gas-phase dissociative electron attachment e⁻ + YCl3(OMe2) → YCl2(OMe2) + Cl⁻ by CCSD(T)//ωB97X-D3(BJ) (remark: not checked against measurements) → E_th (thermochemical, 0 K) 2.13 eV
amorphous oxide of In and Ga in the atomic ratio 1:1, Ga atom (bonded to 5 O; 3.02 Å from the defect) at an O vacancy (charge +2; the missing O was bonded to 2 In and 1 Ga; nearest metals In at 2.1 Å, In at 2.7 Å, Ga at 3.0 Å, Ga at 3.0 Å and Ga at 3.2 Å) by LAK on r²SCAN geometries (remark: such values missed their lab check; a learned potential made the glass; includes a lasting rearrangement of the glass) → ⁷¹Ga C_Q 17.0 MHz
YAG (Y3Al5O12) (Ia-3d), substitutional gold impurity at the aluminum site, Wyckoff 24d, CN = 4 (O), d_avg = 1.77 Å by r²SCAN with HSE06 band edges (remark: such peaks were too low in GaN) → emission peak energy for radiative electron capture in charge state 0 1.61 eV
a 5-layer stack of InSe in AbbA BccB AbbA CaaC AbbA stacking, sites lettered from the bottom, anions in capitals by rev-vdW-DF2 (remark: not checked against measurements) → valence band edge E_v relative to the vacuum above the top surface -5.587 eV, CB edge position vs. top vacuum level -5.067 eV